When electron transport in CdBeS2 (P-4m2, #115) is calculated with HSE06 + spin-orbit coupling, the Seebeck coefficient at 300 K (doping 1e+18 per cm³) is -317 μV/K, the Seebeck coefficient at 300 K (doping 1e+19 per cm³) is -139 μV/K and the Seebeck coefficient at 300 K (doping 1e+20 per cm³) is -37 μV/K.
When holes in MgAl2S4 (Pnma) is calculated with r²SCAN + spin-orbit coupling, the Seebeck coefficient at 300 K (doping 1e+18 per cm³) is 671 μV/K, the Seebeck coefficient at 300 K (doping 1e+19 per cm³) is 473 μV/K, the Seebeck coefficient at 300 K (doping 1e+20 per cm³) is 278 μV/K and the Seebeck coefficient at 300 K (doping 1e+21 per cm³) is 108 μV/K.
We ran r²SCAN + spin-orbit coupling on electrons in CuAlGeSe4 (I-4) and found that its Seebeck coefficient at 300 K (doping 1e+18 per cm³) is -475 μV/K, its Seebeck coefficient at 300 K (doping 1e+19 per cm³) is -284 μV/K, its Seebeck coefficient at 300 K (doping 1e+20 per cm³) is -126 μV/K and its Seebeck coefficient at 300 K (doping 1e+21 per cm³) is -41 μV/K.
When electron transport in Ba3In4O9 (R32, #155) is calculated with r²SCAN + spin-orbit coupling, the Seebeck coefficient at 300 K (doping 1e+18 per cm³) is -330 μV/K, the Seebeck coefficient at 300 K (doping 1e+19 per cm³) is -149 μV/K and the Seebeck coefficient at 300 K (doping 1e+20 per cm³) is -40 μV/K.
We ran r²SCAN + spin-orbit coupling on electron transport in ordered Ga0.5Al0.5Sb (I-42d, #122) (remark: The undoped crystal's own electrons and holes change the coefficient by 10 μV/K or more up to 10¹⁸ per cm³ at 900 K, and the second set's often at heavier doping and lower temperature too. Those values hang on the gap, and on giving electrons and holes the same relaxation time. r2SCAN usually makes a gap too narrow. HSE06 gives these bands a gap of 1.23 eV) and found that its Seebeck coefficient at 300 K (doping 1e+18 per cm³) is -455 μV/K, its Seebeck coefficient at 300 K (doping 1e+19 per cm³) is -263 μV/K, its Seebeck coefficient at 300 K (doping 1e+20 per cm³) is -119 μV/K and its Seebeck coefficient at 300 K (doping 1e+21 per cm³) is -45 μV/K.
When holes in Li4RhH5 (I4/mmm, #139) is calculated with r²SCAN + spin-orbit coupling (remark: The undoped crystal's own electrons and holes change the coefficient by 10 μV/K or more up to 10²¹ per cm³ at 300 K, up to 10²¹ at 600 K and up to 10²¹ at 900 K, and the second set's often at heavier doping and lower temperature too. Those values, of which some even have their sign reversed, hang on the overlap, and on giving electrons and holes the same relaxation time. r2SCAN can close a real gap), the Seebeck coefficient at 300 K (doping 1e+18 per cm³) is -1 μV/K, the Seebeck coefficient at 300 K (doping 1e+19 per cm³) is -1 μV/K, the Seebeck coefficient at 300 K (doping 1e+20 per cm³) is -1 μV/K and the Seebeck coefficient at 300 K (doping 1e+21 per cm³) is -1 μV/K.
When holes in Cu2InAlS4 (I-42m, #121) is calculated with r²SCAN + spin-orbit coupling (remark: The undoped crystal's own electrons and holes change the coefficient by 10 μV/K or more up to 10¹⁸ per cm³ at 900 K, and the second set's often at heavier doping and lower temperature too. Those values hang on the gap, and on giving electrons and holes the same relaxation time. r2SCAN usually makes a gap too narrow. HSE06 gives these bands a gap of 1.75 eV), the Seebeck coefficient at 300 K (doping 1e+18 per cm³) is 576 μV/K, the Seebeck coefficient at 300 K (doping 1e+19 per cm³) is 381 μV/K, the Seebeck coefficient at 300 K (doping 1e+20 per cm³) is 204 μV/K and the Seebeck coefficient at 300 K (doping 1e+21 per cm³) is 84 μV/K.
When electron transport in NdAgPb (P63mc, #186) is calculated with DFT-HSE06, the Seebeck coefficient at 300 K (doping 1e+18 per cm³) is -17 μV/K, the Seebeck coefficient at 300 K (doping 1e+19 per cm³) is -17 μV/K, the Seebeck coefficient at 300 K (doping 1e+20 per cm³) is -17 μV/K and the Seebeck coefficient at 300 K (doping 1e+21 per cm³) is -17 μV/K.
When electron transport in Ag2MgSiTe4 (I-42m, #121) is calculated with r²SCAN + spin-orbit coupling (remark: The undoped crystal's own electrons and holes change the coefficient by 10 μV/K or more up to 10¹⁸ per cm³ at 900 K, and the second set's often at heavier doping and lower temperature too. Those values hang on the gap, and on giving electrons and holes the same relaxation time. r2SCAN usually makes a gap too narrow. HSE06 gives these bands a gap of 1.22 eV), the Seebeck coefficient at 300 K (doping 1e+18 per cm³) is -288 μV/K, the Seebeck coefficient at 300 K (doping 1e+19 per cm³) is -155 μV/K, the Seebeck coefficient at 300 K (doping 1e+20 per cm³) is -91 μV/K and the Seebeck coefficient at 300 K (doping 1e+21 per cm³) is -38 μV/K.
We ran HSE06 + spin-orbit coupling on holes in Ag2ZnSiO4 (I-4, #82) and found that its Seebeck coefficient at 300 K (doping 1e+18 per cm³) is 765 μV/K, its Seebeck coefficient at 300 K (doping 1e+19 per cm³) is 567 μV/K, its Seebeck coefficient at 300 K (doping 1e+20 per cm³) is 370 μV/K and its Seebeck coefficient at 300 K (doping 1e+21 per cm³) is 183 μV/K.
We ran r²SCAN + spin-orbit coupling on holes in HfV2O7 (Pa-3) (remark: The holes are so heavy that they may hop rather than move in bands, which the calculation assumes) and found that its Seebeck coefficient at 300 K (doping 1e+18 per cm³) is 782 μV/K, its Seebeck coefficient at 300 K (doping 1e+19 per cm³) is 584 μV/K, its Seebeck coefficient at 300 K (doping 1e+20 per cm³) is 385 μV/K and its Seebeck coefficient at 300 K (doping 1e+21 per cm³) is 184 μV/K.
When holes in BaPdSi (P213) is calculated with HSE06 + spin-orbit coupling, the Seebeck coefficient at 300 K (doping 1e+18 per cm³) is 8 μV/K, the Seebeck coefficient at 300 K (doping 1e+19 per cm³) is 8 μV/K, the Seebeck coefficient at 300 K (doping 1e+20 per cm³) is 8 μV/K and the Seebeck coefficient at 300 K (doping 1e+21 per cm³) is 9 μV/K.
We ran r²SCAN + spin-orbit coupling on electron transport in HgGeTe (P3m1, #156) (remark: The undoped crystal's own electrons and holes change the coefficient by 10 μV/K or more up to 10²¹ per cm³ at 300 K, up to 10²¹ at 600 K and up to 10²¹ at 900 K, and the second set's often at heavier doping and lower temperature too. Those values hang on the overlap, and on giving electrons and holes the same relaxation time. r2SCAN can close a real gap. HSE06 gives these bands no gap) and found that its Seebeck coefficient at 300 K (doping 1e+18 per cm³) is -6 μV/K, its Seebeck coefficient at 300 K (doping 1e+19 per cm³) is -6 μV/K, its Seebeck coefficient at 300 K (doping 1e+20 per cm³) is -6 μV/K and its Seebeck coefficient at 300 K (doping 1e+21 per cm³) is -5 μV/K.
When holes in Cs2LiVO4 (Cmc21, #36) is calculated with r²SCAN + spin-orbit coupling (remark: The holes are so heavy that they may hop rather than move in bands, which the calculation assumes), the Seebeck coefficient at 300 K (doping 1e+18 per cm³) is 772 μV/K, the Seebeck coefficient at 300 K (doping 1e+19 per cm³) is 573 μV/K, the Seebeck coefficient at 300 K (doping 1e+20 per cm³) is 375 μV/K and the Seebeck coefficient at 300 K (doping 1e+21 per cm³) is 177 μV/K.
When electrons in NaMgF3 (Cmcm) is calculated with HSE06 + spin-orbit coupling, the Seebeck coefficient at 300 K (doping 1e+18 per cm³) is -414 μV/K, the Seebeck coefficient at 300 K (doping 1e+19 per cm³) is -223 μV/K and the Seebeck coefficient at 300 K (doping 1e+20 per cm³) is -73 μV/K.
When holes in lithium hexafluorostannate (P42/mnm, #136) is calculated with r²SCAN + spin-orbit coupling, the Seebeck coefficient at 300 K (doping 1e+18 per cm³) is 646 μV/K, the Seebeck coefficient at 300 K (doping 1e+19 per cm³) is 449 μV/K, the Seebeck coefficient at 300 K (doping 1e+20 per cm³) is 255 μV/K and the Seebeck coefficient at 300 K (doping 1e+21 per cm³) is 94 μV/K.